First-principles data

Compound	Space group	Case	measured	Functional	Result
strontium magnesium chromium fluoride (SrMgCrF7)	No. 14	-	-	hybrid DFT (HSE06)	Λ at κ_cum/κL = 0.5 (HSE06 phonon BTE, 300 K) 2.5 nm; fractional four-phonon scattering rate Γ4/Γ_tot of heat-carrying phonons at 300 K from the HSE06 Boltzmann transport equation (BTE) 17.0 %
strontium copper silicide (SrCu4Si3)	No. 123	(101) surface	-	DFT (r2SCAN)	γ_surf 0.97 J/m^2
potassium palladium fluoride (K2PdF5)	No. 123	-	-	DFT (r2SCAN)	highest magnetic moment on any atom 0.40 μ_B; saturation magnetization 0.00 T; lowest energy among non-FM spin configurations, referenced to FM -56 meV per magnetic atom
Li2MgGeS4	No. 82	-	-	G0W0 with spin-orbit coupling	calculated bandgap 4.99 eV
La2Sc2O	P4/mmm	-	-	DFT (r2SCAN)	D_calc 5.26 g/cm3; energy above the convex hull of competing phases 8 meV/atom; N(EF) 0.64 per eV per atom
Zr3GeO8	No. 121	-	-	DFT (r2SCAN)	D_calc 5.97 g/cm3; energy above the convex hull of competing phases 2 meV/atom; cohesion energy 6.91 eV atom⁻¹
Ti2GeC MAX phase	P63/mmc	-	-	phonons alone in r2SCAN, at 300 K	electron λ_mfp (300 K, r2SCAN, any SOC correction applied) 7.5 nm; phonon-limited electrical resistivity at 300 K (r2SCAN, including any spin-orbit correction) 18.41 μΩ·cm
sinnerite (Cu6As4S9)	-	-	density = 4.46 g/cm³ (sinnerite, synthetic, calculated from cell, X-ray cell)	r2SCAN+rVV10	D_calc 4.53 g/cm3; energy above the convex hull of competing phases 30 meV/atom; cohesion energy 3.68 eV atom⁻¹